Within PBEsol, In2GaAlSb4 [Pm] (-0.8% biaxial strain in the (100) plane) is found to have an average volume per atom of 31.4 Å³ per atom.

CdH2O2 [P-3m1] was studied in r2SCAN+rVV10, where its hole effective mass (harmonic mean over directions) equals 1.137 m_0, its Hill shear modulus equals 27.24 GPa, its aggregate Young's modulus Y (VRH) equals 70.70 GPa, its C11 equals 123.4 GPa and its C12 equals 61.02 GPa.

MnS [Cmc21] was studied in r2SCAN (remark: doubtful), where its hole effective mass (harmonic mean over directions) equals 1.014 m_0.

Within PBE, LuO6Y3 [R3] (+1.2% equibiaxial strain in (0001)) is found to have a total energy per atom referenced to zero strain of 3.678 meV per atom and a half-trace of the in-plane stress tensor (compression negative) of 3.510 GPa.